Computed values

methylated amorphous SiO2 (a model of SiOCH), with 2.8 Si-CH3 and 1.4 OH per nm², reaction O-H* + AlH3(NMe3) → O-AlH2(NMe3)* + H2 (AlH3(NMe3) = trihydrido(trimethylamine)aluminium), 1.45 nm² cell, gas at 10 Pa | transition-state theory on r²SCAN+rVV10 (remark: this method missed its lab check on sticking probabilities; one patch of a glass that a learned potential made; the slab may have a lower form) | Arrhenius activation energy of the reaction from the adsorbed state (250 °C): 0.38 eV | log10 of the prefactor of the reaction from the adsorbed state in s⁻¹ (250 °C): 11.7 | log10 of the rate constant of the reaction from the adsorbed state in s⁻¹ (250 °C): 8.0 | log10 of the reverse rate constant in s⁻¹ (250 °C): -6.1 | log10 of the reaction probability per collision (250 °C): -2.1
amorphous Si3N4 surface with 4.3 NH2 nm⁻² and 4.3 NH nm⁻², reaction Mo(C6H6)2 → Mo(C6H6)* + C6H6 at a full inhibitor layer of acetic acid (bound by AcOH + NH2* → C2H3O2* + NH3; 4.3 per nm²), in-plane cell area 1.16 nm², pressure of the gas 10 Pa | transition-state theory on HSE06-D3(BJ)//r²SCAN+rVV10 (remark: not checked against measurements; from a constrained structure, not a true saddle; its edge-sharing tetrahedra may be unusually reactive; one patch of a glass that a learned potential made; the slab has a lower form; the true top may be higher; with estimated vibrations) | Arrhenius activation energy of the reaction from the adsorbed state (250 °C): 1.29 eV | log10 of the rate constant of the reaction from the adsorbed state in s⁻¹ (250 °C): -0.2